Simulation summary

We ran HSE06 ΔSCF on r2SCAN geometries on an O atom (of a hydroxyl; neighbours In at 2.26 Å (which has 6 O), In at 2.32 Å (6 O); H at 0.973 Å; 0.97 Å from the defect) at interstitial H (charge +1; as a hydroxyl; nearest metals In at 2.5 Å, Ga at 2.6 Å, In at 2.6 Å, Ga at 2.8 Å and In at 2.8 Å) in a-InGaO (In:Ga = 2:1) (remark: a learned potential made the glass; without the cell's charged background, about 0.2 eV higher per unit of positive charge) and found that its O 1s chemical shift in binding energy, referenced to the average of all O sites in the defect-free film is 1.21 eV.

When an unsupported 6-cation-layer slab model of the rutile (P42/mnm) SnO2 (110) surface (2×1 cell, bare) is calculated with one-shot HSE06 on r2SCAN+rVV10 orbitals and geometries (remark: not checked against measurements; the k-mesh can miss a band edge), the electron affinity E_vac − E_C (bulk E_C, avg. of both faces) is 6.28 eV.